Computed values

formula; symmetry; system; theory; remark; Voronoi atomic spin population ρ [electrons]; integrated d spin density inside the atomic PAW sphere [electrons]
monoclinic HfO2; P21/c; Ca on Hf's site, charge -1, spin 1/2, about C1 symmetry, nucleus: Hf with 7 O at 2.05 to 2.24 Å, 3.84 Å from the atom with the most spin; HSE06 hybrid DFT; this charge is never the stable one; -0.001; -0.001